Simulation summary

[r²SCAN] monoclinic uranium titanium silicide U2Ti3Si4 (No. 14): stiffness coefficient c44 = 72.5 GPa, stiffness coefficient c55 = 73.4 GPa, stiffness coefficient c66 = 80.9 GPa, stiffness coefficient c15 = -24.0 GPa, stiffness coefficient c25 = -8.2 GPa, stiffness coefficient c35 = -6.5 GPa
[r²SCAN] NbMnGe (P-62m): stiffness coefficient c11 = 260 GPa, stiffness coefficient c12 = 82.3 GPa, stiffness coefficient c13 = 116 GPa, stiffness coefficient c33 = 224 GPa, stiffness coefficient c44 = 119 GPa
[r²SCAN] cubic aluminum silicide Al3Si (No. 221): stiffness coefficient c11 = 105 GPa, stiffness coefficient c12 = 80.3 GPa, stiffness coefficient c44 = 33.6 GPa
[r2SCAN+rVV10] C6H8O6U (P-1): stiffness coefficient c45 = 2.7 GPa, stiffness coefficient c46 = 4.9 GPa, stiffness coefficient c56 = 4.4 GPa
[r2SCAN+rVV10] trigonal Ac2SiCl2 (No. 164): stiffness coefficient c11 = 87.7 GPa, stiffness coefficient c12 = 37.5 GPa, stiffness coefficient c13 = 38.7 GPa, stiffness coefficient c33 = 60.2 GPa, stiffness coefficient c44 = 36.0 GPa, stiffness coefficient c14 = -2.0 GPa
[r²SCAN] Bi4MgO8 (P-1): stiffness coefficient c45 = -7.1 GPa, stiffness coefficient c46 = 6.5 GPa, stiffness coefficient c56 = -0.5 GPa
[r2SCAN+rVV10] LaSe2S (Cmcm): stiffness coefficient c11 = 144 GPa, stiffness coefficient c12 = 15.0 GPa, stiffness coefficient c13 = 67.7 GPa, stiffness coefficient c22 = 65.0 GPa, stiffness coefficient c23 = 14.9 GPa, stiffness coefficient c33 = 144 GPa
[r²SCAN] orthorhombic holmium iron carbide Ho2FeC4 (No. 72): stiffness coefficient c44 = 56.6 GPa, stiffness coefficient c55 = 76.5 GPa, stiffness coefficient c66 = 45.8 GPa
[r²SCAN] Y3Pd2Pt (P21/m): stiffness coefficient c46 = 1.2 GPa
[r2SCAN+U] triclinic V4OF11 (No. 1): stiffness coefficient c44 = 27.3 GPa, stiffness coefficient c55 = 23.6 GPa, stiffness coefficient c66 = 86.7 GPa, stiffness coefficient c14 = 13.2 GPa, stiffness coefficient c15 = -2.3 GPa, stiffness coefficient c16 = 1.1 GPa
[r2SCAN+U] monoclinic manganese tungsten oxide Mn2WO5 (No. 15): stiffness coefficient c46 = -1.4 GPa
[r2SCAN+rVV10] tetragonal thallium tin telluride Tl2SnTe5 (No. 140): stiffness coefficient c11 = 35.5 GPa, stiffness coefficient c12 = 19.8 GPa, stiffness coefficient c13 = 17.5 GPa, stiffness coefficient c33 = 67.3 GPa, stiffness coefficient c44 = 13.5 GPa, stiffness coefficient c66 = 16.5 GPa
[r2SCAN+U] monoclinic silver chromium fluoride Ag2CrF7 (No. 15): stiffness coefficient c46 = 5.8 GPa
[r2SCAN+rVV10] monoclinic C17H18O2 (No. 4): stiffness coefficient c11 = 15.1 GPa, stiffness coefficient c12 = 13.3 GPa, stiffness coefficient c13 = 9.5 GPa, stiffness coefficient c22 = 14.2 GPa, stiffness coefficient c23 = 7.4 GPa, stiffness coefficient c33 = 22.1 GPa
[r2SCAN+rVV10] orthorhombic ordered BaTe0.5S0.5 (No. 59): stiffness coefficient c44 = 14.2 GPa, stiffness coefficient c55 = 38.5 GPa, stiffness coefficient c66 = 14.4 GPa
[r²SCAN] tetragonal lanthanum ruthenium boride LaRu4B4 (No. 86): stiffness coefficient c16 = 15.2 GPa
[r²SCAN] triclinic scandium niobium oxide Sc11Nb3O24 (No. 1): stiffness coefficient c44 = 101 GPa, stiffness coefficient c55 = 96.8 GPa, stiffness coefficient c66 = 101 GPa, stiffness coefficient c14 = 14.7 GPa, stiffness coefficient c15 = 4.5 GPa, stiffness coefficient c16 = 16.6 GPa
[r²SCAN] monoclinic K2CuH2F8 (No. 14): stiffness coefficient c46 = 1.2 GPa
[r²SCAN] Sr3Pd4Al2 (C2/m): stiffness coefficient c46 = 4.7 GPa
[r2SCAN+U] monoclinic LiMn(SO4)(OH) (No. 14): stiffness coefficient c46 = 3.0 GPa
[r2SCAN+rVV10] Y3Bi2Te (Immm): stiffness coefficient c44 = 24.5 GPa, stiffness coefficient c55 = 68.3 GPa, stiffness coefficient c66 = 24.7 GPa
[r²SCAN] cubic samarium rhodium carbide SmRh3C (No. 221): stiffness coefficient c11 = 308 GPa, stiffness coefficient c12 = 158 GPa, stiffness coefficient c44 = 75.7 GPa
[r²SCAN] orthorhombic intermetallic HfRh6Al5 (No. 65): stiffness coefficient c11 = 325 GPa, stiffness coefficient c12 = 122 GPa, stiffness coefficient c13 = 190 GPa, stiffness coefficient c22 = 326 GPa, stiffness coefficient c23 = 188 GPa, stiffness coefficient c33 = 230 GPa
[r²SCAN] CaLaCuGe3 (Fmmm): stiffness coefficient c11 = 163 GPa, stiffness coefficient c12 = 33.4 GPa, stiffness coefficient c13 = 54.3 GPa, stiffness coefficient c22 = 116 GPa, stiffness coefficient c23 = 29.7 GPa, stiffness coefficient c33 = 162 GPa
[r2SCAN+rVV10] TaSe3 (Pmmn) (remark: elastically unstable): stiffness coefficient c44 = 7.5 GPa, stiffness coefficient c55 = -8.2 GPa, stiffness coefficient c66 = 39.6 GPa
[r²SCAN] hexagonal titanium rhodium antimonide Ti6RhSb2 (No. 189): stiffness coefficient c11 = 225 GPa, stiffness coefficient c12 = 109 GPa, stiffness coefficient c13 = 87.9 GPa, stiffness coefficient c33 = 186 GPa, stiffness coefficient c44 = 81.0 GPa
[r²SCAN] Hf3TiAs2P2 (P3m1): stiffness coefficient c11 = 219 GPa, stiffness coefficient c12 = 91.7 GPa, stiffness coefficient c13 = 99.9 GPa, stiffness coefficient c33 = 253 GPa, stiffness coefficient c44 = 131 GPa, stiffness coefficient c14 = 4.3 GPa
[r2SCAN+rVV10] triclinic C10H8N14Zn (No. 2): stiffness coefficient c45 = -0.9 GPa, stiffness coefficient c46 = 0.5 GPa, stiffness coefficient c56 = -1.1 GPa
[r2SCAN+rVV10] rhombohedral palladium telluride Pd3Te8 (No. 148): stiffness coefficient c15 = -3.5 GPa
[r²SCAN] tetragonal intermetallic Pd5CuAu2 (No. 139): stiffness coefficient c11 = 269 GPa, stiffness coefficient c12 = 107 GPa, stiffness coefficient c13 = 153 GPa, stiffness coefficient c33 = 218 GPa, stiffness coefficient c44 = 72.2 GPa, stiffness coefficient c66 = 27.4 GPa
[r²SCAN] orthorhombic cobalt aluminum germanide CoAlGe (No. 62): stiffness coefficient c44 = 58.2 GPa, stiffness coefficient c55 = 103 GPa, stiffness coefficient c66 = 80.4 GPa
[r²SCAN] monoclinic intermetallic TiTa8W2 (No. 12): stiffness coefficient c44 = 66.6 GPa, stiffness coefficient c55 = 65.0 GPa, stiffness coefficient c66 = 79.0 GPa, stiffness coefficient c15 = -0.4 GPa, stiffness coefficient c25 = 1.6 GPa, stiffness coefficient c35 = -5.8 GPa